When (tert-butyl)(dimethylamino)dimethylsilane adsorbed on methylated amorphous SiO2 with 2.8 Si-CH3/nm² and 1.4 OH/nm² (model of SiOCH) (1.45 nm² cell) is calculated with transition-state theory on optB88-vdW//r2SCAN+rVV10 (remark: not checked against measurements; one patch of a glass that a learned potential made; the slab may have a lower form), the activation energy of non-dissociative desorption at 250 °C (Arrhenius) is 0.96 eV, the log10(k_des/s⁻¹) for molecular desorption at 150 °C is 7.7, the log10(k_des/s⁻¹) for molecular desorption at 250 °C is 9.9, the log10(k_des/s⁻¹) for molecular desorption at 350 °C is 11.3 and the log10(k_des/s⁻¹) for molecular desorption at 450 °C is 12.4.